First-principles data

[RPBE on rescaled r2SCAN geometries] tantalum nitride (Ta2N) [P-31m, #162], He(i), a further low-energy site, He surrounded by 4 Ta and 1 N, offset 1.72 Å from the closest undisplaced Ta position (remark: not checked against measurements): ZPE-uncorrected site energy measured from the r2SCAN-preferred helium site (coordination of 3 Ta and 3 N) = 0.04 eV
[r²SCAN] NbAl3 intermetallic [I4/mmm, #139], Cl(i), other low-energy Cl position, neighbors Al ×5 and Nb ×1, 1.43 Å to the nearest regular Al lattice site, off-site host Al (remark: not checked against measurements): ZPE-uncorrected site energy measured from the r2SCAN-preferred chlorine site (coordination of 5 Al and 1 Nb) = 0.00 eV
[r2SCAN+rVV10 on rescaled r2SCAN geometries] vanadium silicide (VSi2) [P6_222, #180], O(i), other low-energy O position, 2 Si + 1 V coordination, distance to nearest ideal Si site 1.39 Å (remark: not checked against measurements): ZPE-uncorrected site energy measured from the r2SCAN-preferred oxygen site (coordination of 2 Si and 2 V) = 0.05 eV
[RPBE] Ni [Fm-3m, #225], I(i), ferromagnetic, a further low-energy configuration, I takes over an Ni site and displaces the original Ni atom, I surrounded by 13 Ni, host Ni pushed off the lattice sites, 0.00 Å from the nearest ideal Ni position (remark: not checked against measurements; the lowest interstitial has a host atom off its site, which may take a high barrier to reach; the small cell strains the interstitial, raising its energy): energy relative to the lowest-energy RPBE site, with I beside 12 Ni neighbors and host Ni displaced from lattice sites, ZPE excluded = 0.02 eV
[PBEsol on rescaled r2SCAN geometries] tantalum carbide (Ta2C) [P-3m1, #164], B(i), another low-energy configuration, substitutional B on the C sublattice with the ejected C left off-lattice, B with 6 Ta and 1 C neighbors and 0.11 Å from the closest C site of the perfect crystal (remark: not checked against measurements): ZPE-uncorrected site energy measured from the r2SCAN-preferred boron site (coordination of 6 Ta and 2 C) = 0.09 eV